Simulation summary

crystal & space group & system & functional & remark & result \\
\hline
covellite CuS & - & neutral Va$_\text{S}$ center (4-fold site), 36-atom host supercell & DFT-PBEsol & - & electronic DOS in a window of about ±0.4 eV centered on the Fermi energy 0.463 states/eV per atom \\
IrRh$_3$O$_8$ & C2/m & Al$_\text{Rh}$ center (site 1 of 2), on 1 of 6 sublattice sites & DFT-PBE & - & electronic DOS in a window of about ±0.4 eV centered on the Fermi energy 0.518 states/eV per atom \\
GaIrLi$_2$ & F-43m & Si$_\text{Ga}$ center, on 1 of 8 sublattice sites & DFT-r2SCAN & - & electronic DOS in a window of about ±0.4 eV centered on the Fermi energy 0.288 states/eV per atom \\
CsCl-type AgLi & - & - & DFT-PBEsol & doubtful & electronic DOS in a window of about ±0.4 eV centered on the Fermi energy 0.269 states/eV per atom \\
Al$_4$RhRu$_3$ & Im-3m & neutral Va$_\text{Al}$ center, 32-atom host supercell & DFT-r2SCAN & - & electronic DOS in a window of about ±0.4 eV centered on the Fermi energy 0.695 states/eV per atom \\
CuSeS & Pca2$_1$ & - & DFT-PBE & - & electronic DOS in a window of about ±0.4 eV centered on the Fermi energy 0.566 states/eV per atom \\
HfZrTiN3 & P3m1 & neutral Hf vacancy, 24-atom cell & DFT-r2SCAN & - & electronic DOS in a window of about ±0.4 eV centered on the Fermi energy 0.312 states/eV per atom \\
GeSi$_3$C$_3$Sn & P3m1 & neutral Va$_\text{Ge}$ center, 32-atom host supercell & DFT-PBEsol & - & electronic DOS in a window of about ±0.4 eV centered on the Fermi energy 0.106 states/eV per atom \\
PdNi$_3$Si$_4$ & Pm & In$_\text{Si}$ center (site 4 of 4), dopant: In, 25% & DFT-PBE & - & electronic DOS in a window of about ±0.4 eV centered on the Fermi energy 0.315 states/eV per atom \\
Nb$_3$Ta$_2$HfN$_6$ & Pm & Pb$_\text{Nb}$ center (site 1 of 3), on 1 of 6 sublattice sites & LAK & - & electronic DOS in a window of about ±0.4 eV centered on the Fermi energy 0.273 states/eV per atom \\
In2PSb & P3m1 & - & DFT (LDA) & - & electronic DOS in a window of about ±0.4 eV centered on the Fermi energy 0.068 states/eV per atom \\
AgF & I4/mmm & - & DFT-PBEsol & - & electronic DOS in a window of about ±0.4 eV centered on the Fermi energy 0.184 states/eV per atom \\
ZrHf$_2$CN$_2$ & P-3m1 & neutral Va$_\text{C}$ center, 24-atom host supercell & revPBE & - & electronic DOS in a window of about ±0.4 eV centered on the Fermi energy 0.290 states/eV per atom \\
ordered Mg$_{0.5}$Cd$_{0.5}$Ag & Fm-3m & neutral Cd$_\text{Mg}$ center, 32-atom host supercell & rev-vdW-DF2 & - & electronic DOS in a window of about ±0.4 eV centered on the Fermi energy 0.278 states/eV per atom \\
In$_3$NPAs & P3m1 & Si$_\text{As}$ center, on 1 of 9 sublattice sites & DFT-PBEsol & - & electronic DOS in a window of about ±0.4 eV centered on the Fermi energy 0.122 states/eV per atom \\
rutile VO$_2$ & P4$_2$/mnm & N$_\text{O}$ center, on 1 of 16 sublattice sites & DFT (LDA) & - & electronic DOS in a window of about ±0.4 eV centered on the Fermi energy 0.692 states/eV per atom \\
TiSi$_2$TaC$_4$ & P3m1 & P$_\text{Si}$ center (site 1 of 2), dopant: P, 12.5% & SCAN & - & electronic DOS in a window of about ±0.4 eV centered on the Fermi energy 0.276 states/eV per atom \\
TiMoSi & Ima2 & - & DFT (LDA) & - & electronic DOS in a window of about ±0.4 eV centered on the Fermi energy 0.766 states/eV per atom \\
Co$_3$Ti$_3$GeSi$_2$ & P31m & neutral Ge$_\text{Si}$ center, 27-atom host supercell & DFT-PBE & - & electronic DOS in a window of about ±0.4 eV centered on the Fermi energy 0.752 states/eV per atom; DOS spin polarization near E$_F$ 0.52 %; maximum spin magnetic moment on a single atom 0.034 μB \\
PtRu$_5$ & P-6m2 & neutral Va$_\text{Ru}$ center (site 2 of 3), 24-atom supercell at +1.5% (0001) epitaxial strain & DFT-PBEsol & - & electronic DOS in a window of about ±0.4 eV centered on the Fermi energy 1.111 states/eV per atom \\
Ni$_3$Co$_4$VSi$_4$ & Pm & neutral Si$_\text{Ni}$ center (site 3 of 3), 24-atom host supercell & WC & - & electronic DOS in a window of about ±0.4 eV centered on the Fermi energy 0.752 states/eV per atom \\
LiSb & P4/mmm & - & TPSS & doubtful & electronic DOS in a window of about ±0.4 eV centered on the Fermi energy 0.334 states/eV per atom \\
Ga$_3$Pt$_5$ & Cmmm & neutral Va$_\text{Pt}$ center (next to 6 Ga and 7 Pt), 32-atom host supercell & DFT-r2SCAN & - & electronic DOS in a window of about ±0.4 eV centered on the Fermi energy 0.296 states/eV per atom \\
RuCoNbTi & Imma & - & DFT-PBEsol & - & electronic DOS in a window of about ±0.4 eV centered on the Fermi energy 0.844 states/eV per atom; DOS spin polarization near E$_F$ 15.98 %; maximum spin magnetic moment on a single atom 1.237 μB; mixing energy relative to TiNbRu$_2$ and TiNbCo$_2$ in the P4/mmm structure 4.137 meV atom⁻¹ \\